First-principles data

r2SCAN meta-GGA predicts that the (110) surface of LiScPdSn (F-43m) (4.6 Å film) has an E_vac − E_CBM of 2.75 eV.
HSE06+D3(BJ) gives a neutral Mo-on-Ta antisite (next to 4 Se and 2 Te) in Ta2Mo2Se7Te (Pm) (24-atom cell, from the pure elements) (remark: doubtful: it includes the strain energy of another functional's geometry) an energy of formation of 0.51 eV.
r2SCAN meta-GGA predicts that a Sb substitutional on Bi (Sb_Bi) in Ba1 Bi2 Mn2 (I4/mmm) (1 in 10) (remark: not the ground state) has a density of states within about 0.4 eV of the Fermi energy of 0.539 states/eV per atom, a DOS spin polarization near EF of -44.11 %, a cell spin magnetic moment of 47.12 Bohr magnetons and a maximum local spin moment of 4.516 Bohr magnetons.
GAM predicts that δ-Al₃Ni₂ has a density of states within about 0.4 eV of the Fermi energy of 0.314 states/eV per atom.
HSE06 hybrid DFT predicts that Au substituting for Ag (next to 3 In and 6 Sr) in SrAgIn (P31m) (1 in 9) has a substitution energy E_sub of -0.84 eV.
r2SCAN meta-GGA predicts that O6 Sr3 Ti2 (I4/mmm) has an average volume per atom of 13.9 Å³/atom.
MACE-MPA-0+D3(BJ) (machine-learned potential) gives Ba3 Hf2 Se8 Sr1 (Pm) a max. Γ phonon freq. (computed cell) of 257.7 cm-1.
r2SCAN meta-GGA gives the (11-20) surface of SrPtSb (P-6m2) (11.3 Å film) a surface energy σ of 0.91 J m-2.
HSE06 hybrid DFT predicts that a Ta substitutional on vanadium (Ta_V) in Lu1 O4 V1 (Cmcm) (1 in 6) (remark: doubtful: it includes the strain energy of another functional's geometry) has a substitution energy E_sub of -0.80 eV.
HSE12 gives a (101)-oriented surface of Mn5 Ta4 W1 (P4/mmm) (11.8 Å film) (remark: doubtful: it includes the strain energy of another functional's geometry) a surface energy σ of 4.10 J m-2.
GGA-PBEsol predicts that H substituting for O (3-fold site) in M-type LuTaO4 (C2/c) (6.25% H) has a cell spin magnetic moment of 1 Bohr magnetons and a maximum local spin moment of 0.532 Bohr magnetons.
r2SCAN+SOC gives a Pb substitutional on Bi (Pb_Bi) in As1 Bi1 Zr2 (P6₃/mmc) (1 in 8) a density of states within about 0.4 eV of the Fermi energy of 0.417 states/eV per atom.